DFT results

When a Si dopant on a Se site in Ge4Se3S (#2) (alloy with ordered site occupancy, 2i crystallographic site with 3 adjacent germanium atoms, 2.57 Å away on average) is calculated with r2SCAN+rVV10, the Bader charge on Si for defect charge state q = +4 is 0.68 e, the Bader charge on Si for defect charge state q = +2 is 0.60 e, the Bader charge on Si for defect charge state q = 0 is -0.02 e and the Bader charge on Si for defect charge state q = -2 is -0.13 e.